First-principles data

The reaction Si-H + H2S → Si-SH + H2 of one molecule with one Si-H bond in hydrogenated amorphous silicon carbide (SiC:H) with 42% H (modelled as Si40C44H60) (at one 1.48 Å bond picked as typical, with the attacked Si bonded to 1 H, 1 C and 2 Si, and the leaving H to 1 Si, with the molecule beside it, before it reacts) was studied in r2SCAN+rVV10 (remark: the glass is a bond-switching model), where its Si(attacked)–H(leaving) distance equals 1.49 Å, its distance from the molecule-derived S to the attacked Si site equals 4.35 Å, its S(molecule)–H(transferred) distance equals 1.34 Å and its d(H_leaving–H_transferred) equals 1.87 Å.